First-principles data

Formula  Space group  Functional  Result
SrNb2O4  Pbcm  r²SCAN  ρ 5.97 g cm⁻³; decomposition energy (negative if stable) -28 meV per atom; E_coh per atom 6.61 eV per atom
Na2Sn4O9  P-3c1, no. 165  r²SCAN  shear modulus G 67 GPa; modulus of elasticity 172 GPa
Tm3N2S  P-3m1, no. 164  anisotropic Eliashberg theory in r2SCAN  Tc within anisotropic Migdal-Eliashberg theory at the r2SCAN level 0.0 K
GeAs4O12  Pbcn, no. 60  r²SCAN  volume per atom 15.7 A^3/atom
(102)-oriented LiNdSb2 surface  P4/nmm, no. 129  r²SCAN  WF 3.85 eV
TiGeSb  P4/nmm, no. 129  the Boltzmann equation for a metal (r2SCAN, scaled by Ziman's formula, with PBEsol's spin-orbit correction)  phonon-limited resistivity at 77 K from the Ziman formula (r2SCAN, including any spin-orbit correction) 3.44 μΩ-cm
Si2BP  I-42d, no. 122  phonons at Γ and the response to a field (r2SCAN)  εs (AMSET input) 11.8; effective polar optical phonon energy ħω_po 80 meV
(0001)-oriented Rh2In5 surface  P63/mmc, no. 194  r2SCAN+rVV10  surface energy 0.94 J/m2
MgZr3Zn4  I4/mmm  r²SCAN  volume per atom 17.9 A^3/atom
MgHgSi2P4  I-4  r2SCAN+rVV10  shear modulus G 41 GPa; modulus of elasticity 105 GPa
(011)-oriented HfPS surface  Immm, no. 71  r²SCAN  surface energy 0.77 J/m2
MgIn2Te4  I-4  HSE  theoretical Eg 2.01 eV